Computed values

With DFT-r2SCAN, we obtain for scheelite strontium tungsten oxide (I41/a) a high-frequency dielectric constant of 3.34.

With r2SCAN, with HSE06's ε∞, we obtain for spinel zinc chromite a static dielectric constant of 9.3.

Calculations on ceria (ceric oxide) (Fm-3m) with revTPSS yield a lattice parameter along the a axis of 5.438 Å. Measurements on it find a = 5.411 Å (fluorite, powder, after six TPR/OSC redox cycles, XRD).

With DFT-PBE, we obtain for tetragonal lithium yttrium tetrafluoride (LiYF4) (I41/a) a lattice parameter along the a axis of 5.231 Å. Experimentally, it has a = 5.175, c = 10.74 Å (scheelite type).

Calculations on titanium(III) nitride (TiN) with vdW-DF-cx (remark: the same as its TO mode, since it is a metal in this method) yield a long-wavelength LO phonon frequency ωLO of 537 cm^-1.

Calculations on ferruccite (sodium borofluoride) with PBE0 yield a theoretical band-gap energy of 11.05 eV.

Calculations on monoclinic lithium trivanadate (LiV3O8) (P21/m) with HSE06+D3 yield a theoretical Eg^dir of 3.43 eV.

Calculations on orthorhombic BeSiN2 (Pna21) with DFT-PBEsol yield a lattice parameter along the a axis of 4.973 Å, a cell length b of 5.741 Å and a lattice parameter c of 4.673 Å. Experiment gives it a = 2.869, c = 4.668 Å (mean value; basic cell, superstructure ignored, on the paper's own axes).